| Compound | Symmetry | System | Method | Remark | Result | experimental value |
|---|---|---|---|---|---|---|
| orthorhombic B1 Mn2 Tc1 | Pnma | - | DFT (r2SCAN) | - | rigidity modulus 117 GPa; elastic modulus 287 GPa | - |
| orthorhombic Ba2 O3 Pd1 | Immm | - | hybrid DFT (HSE06) | - | calculated minimum vertical gap between the valence and conduction bands 2.12 eV | - |
| hexagonal Te1 Tm1 | P6$_3$/mmc | - | DFT (r2SCAN) | - | bulk modulus 69 GPa | Te1 Tm1 (Fm-3m): bulk modulus = 46 GPa |
| tetragonal Hg1 K2 Sn1 Te4 (211) | I-42m | - | r2SCAN+rVV10 | - | E$_{surf}$ 0.37 J m-2 | - |
| BaZr4Si2 | Cmcm | - | DFT (r2SCAN) | the magnetic order is undecided | site magnetic moment (max.) 0.35 μB; volume magnetization μ$_{0M}$ 0.03 T; Fermi-level spin polarization magnitude 2 %; FM stabilisation energy against the most favourable competing order 0.0 meV per magnetic atom | - |
| orthorhombic Bi2 Cs1 La1 Na2 | Pbcm | - | DFT (r2SCAN) | - | total magnetic moment per atom 0.00 μB per atom | - |
| rhombohedral O6 Ta3 Ti1 | R-3 | - | HSE06 with spin-orbit coupling | - | calculated electronic band gap 1.26 eV | - |
| tetragonal Be8 Mn3 Ni14 Si3 | P4/mmm | - | DFT (r2SCAN) | the magnetic order is undecided | total magnetic moment per atom 0.54 μB per atom | - |
| Cr2SnSe5 | Fddd | - | r2SCAN+rVV10 | - | atomic volume 22.8 Å³/atom | - |
| triclinic Bi2 O21 S6 | P-1 | - | r2SCAN+rVV10 | - | atomic volume 13.0 Å³/atom | - |
| tetragonal Co2 Fe1 Mn1 Si4 Th2 | P-4m2 | - | DFT (r2SCAN) | - | formation enthalpy -0.66 eV per atom | - |
| tetragonal Au1 Cl3 Rb1 | I4/mmm | - | HSEsol | - | calculated electronic band gap 1.33 eV | - |
| Ni2FeSbO6 | Pna21 | (011) surface | r2SCAN+U | - | E$_{surf}$ 1.43 J m-2 | - |
| orthorhombic Ag1 As1 Co1 | Pnma | - | r2SCAN+rVV10 | - | ρ 9.04 g/cm^3; energy above the lowest-energy combination of other phases 213 meV atom⁻¹; atomization energy per atom 3.68 eV per atom; total DOS at the Fermi energy 0.34 per eV per atom | - |
| rhombohedral Mo1 N2 Ni1 | R3m | - | DFT (r2SCAN) | - | ρ 8.05 g/cm^3; energy above the lowest-energy combination of other phases 33 meV atom⁻¹; atomization energy per atom 5.26 eV per atom; total DOS at the Fermi energy 0.01 per eV per atom | - |
| Cr3Al2Ge | P-3m1 | - | DFT (r2SCAN) | - | formation enthalpy -0.07 eV per atom | - |